First-principles data

When initially bare Si0.5Ge0.5(100), with buckled dimers (p(2×2)), after adsorbing 4.9 Cl per nm² (1.23 nm² cell) is calculated with r²SCAN+rVV10 (remark: from a provisional projection; one random arrangement of the alloy), the mean ICOHP per Cl–Si bond, added Cl with 1 Si neighbours is -7.22 eV and the mean ICOBI per Cl–Si bond, added Cl with 1 Si neighbors is 0.91.